First-principles data

We ran LAK on r²SCAN geometries on the metal atom (of those within 4 Å) whose 1s level changes most at an O vacancy (charge +2) in amorphous InGaZnO4 with a low mass density of 5.53 g cm⁻³ (remark: such values missed their lab check; a learned potential made the glass; some sites include a lasting rearrangement of the glass) and found that its absolute ⁶⁷Zn C_Q (mean of 9 sites where that metal is Zn) is 41.8 MHz, its ⁶⁷Zn C_Q magnitude (min of 9 Zn sites) is 23.6 MHz, its unsigned ⁶⁷Zn QCC (C_Q), max. over 9 Zn sites is 54.9 MHz, its 1σ scatter of absolute ⁶⁷Zn C_Q values over 9 sites occupied by Zn is 11.4 MHz, its ⁶⁷Zn NQCC magnitude abs(C_Q), averaged over the 6 sites where it is bonded to 3 O is 48.9 MHz and its ⁶⁷Zn NQCC magnitude abs(C_Q), averaged over the 3 sites where it is bonded to 4 O is 27.6 MHz.